1. orthorhombic TiNbN2 (Pmm2, No. 25): hybrid DFT (HSE06) density of electronic states g(E) within roughly 0.2 eV on either side of the Fermi level 0.440 states/eV per atom, ⟨vF⟩ 3.522 10⁵ m/s
2. tetragonal Zn3CoN (P4/mmm, No. 123), +2% strain applied along the [001] axis: SevenNet-0 (machine-learned potential) softest optical mode frequency at q = 0 (negative if unstable) -43.56 1/cm
3. rhombohedral Lu4SiGe3O14 (R-3m, No. 166): MACE-MPA-0 (machine-learned potential) softest optical mode frequency at q = 0 (negative if unstable) -47.09 1/cm
4. Ir2CuSn (Fm-3m): DFT (r2SCAN) density ρ 15.84 g/cm^3, ⟨dNN⟩ 2.682 angstrom, lattice constant a 6.194 angstrom, ⟨d⟩ from the Sn site to its 8 NNs 2.682 angstrom
5. rhombohedral Bi4Se2S (R-3m, No. 166), at 3 GPa: HSE06+D3(BJ) density of electronic states g(E) within roughly 0.2 eV on either side of the Fermi level 0.060 states/eV per atom
6. YNbGa (P4/nmm), on the lattice of YNbSi: rev-vdW-DF2 density of electronic states g(E) within roughly 0.2 eV on either side of the Fermi level 0.813 states/eV per atom
7. Co2HfSi2 (I4/mmm), -3% biaxial strain in the (100) plane: hybrid DFT (HSE06) volume 12.5 Å^3/atom
8. monoclinic SrLa2O4 (C2/m, No. 12): HISS+SOC computed lowest direct band-gap energy E_dir 4.402 eV
9. In4SSeTe4 (Pm), on the lattice of Sb4SSeTe4: rVV10 density of electronic states g(E) within roughly 0.2 eV on either side of the Fermi level 0.203 states/eV per atom
10. cubic CoV (Pm-3m, No. 221): MS-B86bl net magnetic moment μ 0.98 μB/atom
11. tetragonal Rb2Na2SeTe (P4mm, No. 99): DFT (PBEsol) direction-averaged optical dielectric constant 4.191, static refractive index n(0) averaged over directions 2.047, optical birefringence (extraordinary minus ordinary) -0.018
12. trigonal NaGaSe2 (P-3m1, No. 164): BEEF-vdW second-order elastic constant C13 16.93 GPa, second-order elastic constant C33 79.75 GPa, second-order elastic constant C44 17.57 GPa, νH 0.310, isotropic aggregate VP 3.821 km/s, transverse sound velocity vt of the polycrystalline aggregate 2.005 km/s